Calculated properties

compound	space group	functional	remark	result
Y2Au2Sn	#136	r²SCAN	with spin-orbit coupling	energy above competing phases 46 meV/atom
Fe2Pt2O7	#2	r²SCAN+U	-	energy above competing phases 16 meV/atom
LuCu6Ta7O22	C2	r²SCAN+U	-	energy above competing phases 68 meV/atom
Ca2PbZr3O9	#62	r²SCAN	with spin-orbit coupling	energy above competing phases 31 meV/atom
PbNb2O6	#162	r²SCAN	with spin-orbit coupling	energy above competing phases 34 meV/atom
Ba8PtHf7O24	#164	r²SCAN+rVV10	with spin-orbit coupling	energy above competing phases 31 meV/atom
Sc2TcCu	#225	r²SCAN	-	energy above competing phases 26 meV/atom; states at Fermi level 0.48 per eV per atom
Zr2Nb2In	#129	r²SCAN	-	energy above competing phases 48 meV/atom; states at Fermi level 0.90 per eV per atom